Computed values

Task: estimate the HSE06 on r2SCAN geometries result for an O atom (bonded to 2 In and 2 Zn; 2.83 Å from the defect) at two interstitial H from a split H2 (charge 0; as one H on metal and a hydroxyl; the metals nearest to either H are Zn at 1.6 Å, Zn at 1.9 Å, Ga at 2.3 Å, Zn at 2.5 Å and In at 2.7 Å) in amorphous InGaZnO_x (In/Ga/Zn molar ratio 3/1/2) (remark: such values missed their lab check; a learned potential made the glass; includes a lasting rearrangement of the glass; the sign means little, as η is near 1).
Answer: C_Q(¹⁷O) -1.19 MHz